compound  system  theory  remark  initial-state part of the Hf 4f shift (relative to the same atom without the defect) [eV]  final-state (screening) part of the Hf 4f shift (relative to the same atom without the defect) [eV]
amorphous HfO2 on an amorphous InGa3Zn2O8 substrate  Hf atom (bonded to 6 O at 2.04 to 2.22 Å; 5.2 Å from the defect's centre; at the interface) at an O vacancy with added N (charge +4; spin moment 1 μB; at the interface) in a stack  PBEsol ΔSCF on HSE06 geometries  atoms' shifts narrowly missed their lab check; one small model of the interface; includes a wider rearrangement of the stack; atoms move off their sites; the frozen core made Hf's shifts 21% too large in test molecules  0.87  -0.03